Computed values

Formula & System & Method & Remark & Nuclear quadrupole coupling constant C_Q of ¹⁷O [MHz] \\
\hline
amorphous InGaZnO$_{4}$ & O atom (bonded to 2 In and 1 Ga; 2.73 Å from the defect) at interstitial H (charge -1; as H on metal; nearest metals In at 1.9 Å, In at 2.0 Å, Ga at 3.2 Å, Ga at 3.3 Å and Ga at 3.4 Å) & HSE06 on r2SCAN geometries & such values missed their lab check; a learned potential made the glass; usually not the lowest form at this charge; includes a lasting rearrangement of the glass & 6.04 \\